First-principles data

## Hg₂MgSSe₂ [Cmc2₁, No. 36]
PBEsol results
wavenumber of the lowest-lying optical phonon at the Brillouin zone centre (negative if imaginary): 23.63 cm⁻¹

## Cd3PBrI2 [Pm], on the lattice of Cd3PClI2
r²SCAN results
wavenumber of the lowest-lying optical phonon at the Brillouin zone centre (negative if imaginary): 22.79 cm⁻¹
ε_∞ (isotropic average): 4.864
direction-averaged n(0): 2.205